crystal  case  functional  remark  ²H C_Q [MHz]  quadrupolar asymmetry parameter ηQ
amorphous InGaZnO4  H atom (neighbours Ga at 1.69 Å (which has 3 O), Zn at 1.74 Å (3 O); nearest O at 2.56 and 2.65 Å) at interstitial H (charge -1; as H on metal; nearest metals Ga at 1.7 Å, Zn at 1.7 Å, Ga at 3.0 Å, In at 3.3 Å and Ga at 3.4 Å)  HSE06 on r2SCAN geometries  such values missed their lab check, which had only other elements; a learned potential made the glass; the structure isn't a minimum in HSE06; usually not the lowest form at this charge  0.063  0.39